Simulation summary

DD-PBE0 on HSE06 geometries run on gallium nitride (GaN), gallium–nitrogen divacancy, charge +3, spin 3/2, about Cs symmetry, nucleus: Ga with 4 N at 1.93 to 1.94 Å, 1.93 Å from the atom with the most spin (remark: a state with opposed spins is lower; the ground state is unsure; the isotropic part lacks core polarization) finished: isotropic hf interaction constant a of ⁶⁹Ga = -37.1 MHz, ⁶⁹Ga anisotropic hyperfine parameter b (A∥ = a + 2b) = -0.46 MHz